DFT results

r2SCAN+rVV10 predicts that AcCuSb2 (space group No. 129) has an E_form of -0.8 eV atom⁻¹.